[r²SCAN] L12 Ir3Ta (Pm-3m) (remark: not checked against measurements): ballistic conductance per unit area across the (001) plane = 0.560 ×10¹⁵ S/m², ballistic conductance per unit area across the (110) plane = 0.531 ×10¹⁵ S/m², ballistic conductance per unit area across the (111) plane = 0.542 ×10¹⁵ S/m², orientation-averaged ballistic conductance per unit area = 0.545 ×10¹⁵ S/m²
[rev-vdW-DF2//r2SCAN+rVV10] α-quartz SiO2(0001) with 9.7 geminal silanols per nm², etch step (*O)2SiF2 + Cl2(g) → (*O)SiClF2 + *OCl (Cl2 breaking the Si-O back bond), 1.44 nm² cell (remark: not checked against measurements): E_ads of the reactant (negative if bound) = -0.32 eV
[rev-vdW-DF2] Si(110) surface with all other sites capped by H, band of the bend of SiH bonded to Si (mixed with the bend of SiH bonded to three Si; one mode per cell) at the reacting site after the step SiH2Cl* → SiH* + HCl(g) (at two bonded surface atoms (Si-SiH2Cl and Si-H)), 1.3 nm² surface cell (remark: the product may have lower forms): harmonic vibrational wavenumber ν̃ = 605 cm^-1
[HSE06] interstitial H near the interface of Si4O5N2 on Si(001), 0.9 Å into the Si from interface 1, bonded to 1 N at charge +1, bonded to 1 Si at charge -1 (remark: one site in one model; this method missed its lab check): A_iso(29Si) of the atom with the highest spin population, q = 0 = -219.7 MHz
[r²SCAN] zinc(II) selenide, arsenic on the selenium site: nearest-neighbour As–Zn distance, charge state 0 = 2.38 angstrom, As dopant offset from the lattice site at q = 0 = 0.05 angstrom
[r²SCAN] monoclinic hafnium dioxide (P2_1/c), molybdenum on the hafnium site, overall spin moment 0 μB when the defect charge is +2, 1 μB when it is +1 (remark: this method missed its lab check): (2+/+) level relative to the valence band maximum = 1.43 eV, (2+/+) level's depth below the conduction band minimum = 3.16 eV
[r²SCAN] As-doped 3C-SiC (F-43m) with 3.7% of the Si sites substituted (1.8×10²¹ cm⁻³), regularly spaced neutral dopants, constrained to the pristine r2SCAN cell (remark: the same calculation in HSE06 missed its lab check): relative change in optical effective mass due to spin-orbit coupling for the undoped host with rigid bands at the same electron density = 0.0 %
[CCSD(T)//ωB97X-D3(BJ)] gaseous TaMe, name: methyltantalum (remark: not checked against measurements): VIE = 7.00 eV, adiabatic ionisation potential (AIP) = 6.99 eV, EA_vert = 0.54 eV, electron affinity E(optimized neutral) − E(optimized anion) = 0.63 eV, vertical detachment energy of the anion = 0.68 eV
[LAK + Landauer transport] Ta solute at the bcc Mo Σ7 (321)[-111] STGB, sitting substitutionally on Mo positions, solute excess counted as 5.38 solute atoms per nm² (remark: the same calculation in r2SCAN missed its lab check on pure metals' clean boundaries; the solute changed the boundary's structure; may not be converged): ΔRA relative to the clean boundary = 0.135 fΩ m², resistance-area product = 0.937 fΩ m², electron reflection coefficient R (mean) = 51.8 %, Landauer G/A = 0.5529 ×10¹⁵ S/m²
[r2SCAN with HSE06 band edges] corundum (aluminium oxide), palladium on the aluminum site: zero-phonon energy for electron capture at a centre of charge 0 = 4.20 eV, reorganisation energy λ for electron capture by a centre of charge 0 = 1.29 eV, mean energy of the phonons coupled to electron capture by a center of charge 0 = 88 meV, lower bound on the electron–phonon coupling strength (Huang–Rhys S) for electron capture at defect charge 0 = 14.6, classical barrier height Eb for radiationless electron capture at defect charge 0 = 1.65 eV, free-to-bound emission linewidth at 300 K (electron capture in charge state 0) = 0.82 eV
[optB88-vdW//rev-vdW-DF2] CH2CHCH adsorbed on Si-terminated CoSi2(111) precovered with 16.1 Si per nm², 1.12 nm² cell (remark: the same calculation in rev-vdW-DF2 missed its lab check on clean surfaces): ΔEf [CH4(g)/H2(g) reference] = 2.49 eV, ΔΔE_ads vs. clean surface (positive = weaker binding) = -0.30 eV
[ωB97X-D3(BJ)] gaseous InCl3(CO), name: carbonyltrichloroindium: distance from central In to ligand Cl = 2.299 angstrom, distance between the indium and carbon atoms = 2.581 angstrom, minimum bond angle θ(C–In–Cl) = 94 °, maximum C–In–Cl valence angle = 95 °, Cl–In–Cl angle = 119 °
[PBE0-D3(BJ)//ωB97X-D3(BJ)] gas-phase dissociative electron attachment e⁻ + MoO2Cl(OEt) → MoO2Cl + OEt⁻ (remark: not checked against measurements): thermodynamic threshold energy at 0 K = 2.61 eV
[RPBE//rev-vdW-DF2] the reaction CH2CH* → C2H2* + H* on Si-terminated hexagonal MoSi2(10-11) (remark: not checked against measurements): reaction energy at infinite separation of the adsorbed species = -0.13 eV
[r2SCAN with HSE06 band edges] zincblende carborundum, gold on the carbon site, under the most favourable growth conditions for the dopant, Δμ_Au = -0.02 eV and Δμ_C = -0.59 eV relative to the elemental phases (remark: not converged with the cell's size; not checked against measurements): defect formation energy at the valence band maximum (q = +2) = 2.79 eV, defect formation energy at the valence band maximum (q = +1) = 4.54 eV, defect formation energy at the valence band maximum (q = -1) = 9.72 eV
[ωB97M-V//ωB97X-D3(BJ)] unimolecular decomposition of the free BaS cation to S + Ba⁺ (remark: not checked against measurements): dissociation energy at 0 K = 3.32 eV
[B2GP-PLYP-D3(BJ)//ωB97X-D3(BJ)] gas-phase ionizing electron–SnCl3(NC4H8) collision yielding SnCl3 + NC4H8⁺ + 2e (fragment ion rearranged), ligand: pyrrolidino (remark: not checked against measurements): thermodynamic threshold energy at 0 K = 7.73 eV
[transition-state theory on HSE06-D3(BJ)//r2SCAN+rVV10] amorphous Si3N4 with surface densities of 4.3 NH2 and 4.3 NH per nm², reaction N-H* + Ru(tmm)(CO)3 → N-Ru(CO)3(tmm·H)* (Ru(tmm)(CO)3 = tricarbonyl(trimethylenemethane)ruthenium) at a full inhibitor layer of hexafluoroacetylacetone (enol) (bound by Hhfac + NH2* → C5HO2F6* + NH3; 1.7 per nm²), 10 Pa gas pressure, 1.16 nm² cell (remark: not checked against measurements; from a constrained structure, not a true saddle; its edge-sharing tetrahedra may be unusually reactive; one patch of a glass that a learned potential made; the product can fall back, so it assumes a further step that takes 1 s; the slab has a lower form; with estimated vibrations): log10 of the site-normalized net reaction rate in s⁻¹ at 150 °C, with competing channels neglected = -31.0, log10 of the site-normalized net reaction rate in s⁻¹ at 250 °C, with competing channels neglected = -25.5, log10 of the site-normalized net reaction rate in s⁻¹ at 350 °C, with competing channels neglected = -23.3
[optB88-vdW//rev-vdW-DF2] dissociation of adsorbed SiFI2 into SiFI* and I* on Si-terminated NbSi2(10-12) (remark: the same calculation in rev-vdW-DF2 missed its lab check; the saddle has no imaginary mode on a rigid slab; the barrier may be too low, as DFT didn't follow the whole path): activation energy from the adsorbed reactant = 0.20 eV
[r2SCAN with semicore states] low-density a-InGaZnO4 (ρ = 5.53 g/cm³), In atom (bonded to 6 O at 2.12 to 2.47 Å), undefected host, quenched structure no. 6 (remark: such values missed their lab check, which had only other elements; a learned potential made the glass): ¹¹⁵In NMR quadrupolar coupling parameter C_Q = 136 MHz
[transition-state theory on optB88-vdW//r2SCAN+rVV10] clean (0001) surface of ruthenium, reaction Ru(EtCp)2 → C14H17Ru* + H* (by C-H scission; Ru(EtCp)2 = bis(ethylcyclopentadienyl)ruthenium) at a full inhibitor layer of butylphosphonic acid (bound by BuPO3H2 → PC4H10O3* + ½ H2; 5.7 per nm²), less one molecule per cell,, 10 Pa gas pressure, 1.57 nm² cell (remark: not checked against measurements; assumes that the H is carried off; the reference layer relaxed to a lower form; with estimated vibrations): log10 of the site-normalized net reaction rate in s⁻¹ at 150 °C, with competing channels neglected = -13.9, log10 of the site-normalized net reaction rate in s⁻¹ at 250 °C, with competing channels neglected = -11.6, log10 of the site-normalized net reaction rate in s⁻¹ at 350 °C, with competing channels neglected = -10.0
[PBE0-D3(BJ)//ωB97X-D3(BJ)] dissociative attachment process e + SiI3 → I⁻ + SiI2 in the gas phase (remark: not checked against measurements): thermodynamic threshold energy at 0 K = -1.20 eV
[PBE0-D3(BJ)//ωB97X-D3(BJ)] gaseous MoH(CO)2, name: dicarbonylhydridomolybdenum (remark: not checked against measurements; a ground state's spin is unsure): adiabatic ionisation potential (AIP) = 7.51 eV, electron affinity E(optimized neutral) − E(optimized anion) = 1.62 eV, vertical detachment energy of the anion = 2.63 eV
[r²SCAN] nitrogen at the Σ13 (320)[001] symmetric tilt boundary of face-centered cubic Cu, solute at its minimum-energy site, area per solute 0.69 nm²: distance from the N solute to the nearest Cu atom = 1.95 angstrom, net atomic charge of the N solute (Bader) = -1.22 e, Voronoi volume of the N solute = 8.2 Å3